DFT results

Crystal  Functional  Remark  Result
bcc W Σ25(534)[112̄] symmetrical tilt grain boundary  r2SCAN  this method missed its lab check  grain boundary energy 2.560 J/m²; excess volume per area 0.26 Å
asymmetric 27.8° grain boundary (2 -8 7)/(-10 4 1) (Σ13) in fcc Rh  PBEsol  not checked against measurements  grain boundary energy 1.54 J/m²
(22-41)[1-100] symmetric tilt grain boundary in AlB2-type TiB2  PBEsol  not checked against measurements  grain boundary energy 2.813 J/m²
the asymmetric 90° grain boundary (-2 -2 1)/(1 2 -2) in C49 ZrSi2  PBEsol  not checked against measurements; nearly the same lattice carries on across it, as at a twin  grain boundary energy 0.81 J/m²
asymmetrical 64° grain boundary (8 9̄ 1 12)/(3 2 5̄ 1̄8) of hcp Ru  r2SCAN  not checked against measurements  grain boundary energy 2.11 J/m²
asymmetric 47° GB with boundary planes (3̄ 7 6̄) and (3̄ 1 6̄) in WSi₂ with the C11b structure  RPBE  not checked against measurements; a lower structure may exist  grain boundary energy 2 J/m²
Σ3 (112)[1-10] symmetric tilt grain boundary in fcc Au  r2SCAN  this method missed its lab check  grain boundary energy 0.202 J/m²; excess volume per area 0.23 Å
Σ11 (7 7 10)/(1 1 14)[1-10] asymmetric tilt grain boundary in bcc Mo  r2SCAN  this method missed its lab check  grain boundary energy 2.154 J/m²; excess volume per area 0.26 Å
Σ3 (111)[1-10] symmetric tilt grain boundary (coherent twin) in fcc Al  r2SCAN  this method missed its lab check  grain boundary energy 0.067 J/m²; excess volume per area 0.03 Å
Σ3 (112)[1-10] symmetric tilt grain boundary in rock-salt TaC  r2SCAN  not checked against measurements  grain boundary energy 2.143 J/m²; excess volume per area 0.40 Å
Σ11 (113)[1-10] symmetric tilt grain boundary in L12 Al3Sc  r2SCAN  not checked against measurements  grain boundary energy 0.538 J/m²; excess volume per area 0.29 Å
the Σ3 (110) twist grain boundary in diamond-cubic Ge  PBEsol  not checked against measurements  grain boundary energy 0.557 J/m²
bcc Ta Σ25(710)[001] symmetrical tilt grain boundary  RPBE  the same calculation in r2SCAN missed its lab check  grain boundary energy 1.090 J/m²
Σ5 (210)[001] symmetric tilt grain boundary in rock-salt HfN  RPBE  not checked against measurements  grain boundary energy 1.572 J/m²
the Σ13 (431)[-111] symmetric tilt grain boundary in fcc Ag  RPBE  the same calculation in r2SCAN missed its lab check  grain boundary energy 0.428 J/m²
the asymmetric 49.1° tilt grain boundary about [111], (0 1 -1)/(-4 5 -1) in fcc Cu  RPBE  not checked against measurements  grain boundary energy 0.79 J/m²